Computed values

When a Hf atom (in C6H18HfN3; bonded to 3 N, and to 2 O of the surface) of the adsorbed product of the step O-H* + Hf(NMe2)4 → O-Hf(NMe2)3* + HNMe2 on amorphous HfO2 with 6.7 OH groups/nm² (coverage 0.84 per nm²) is calculated with r2SCAN on r2SCAN+rVV10 geometries (remark: one small patch, and a learned potential made the glass; the product may have lower forms), the net Bader charge of the hafnium atom in the ground state is 2.44 e, the Hf Bader charge (core-hole state, incl. hole charge) is 2.50 e and the Bader electron gain ΔN of the adsorbate in response to core ionization (overestimates the transferred charge) is 0.36.